Calculated properties

Compound	Symmetry	Functional	Cell volume per atom [Å3/atom]
Ta<sub>3</sub>TiMo<sub>2</sub> intermetallic	P4/mmm, no. 123	HSE06	16.9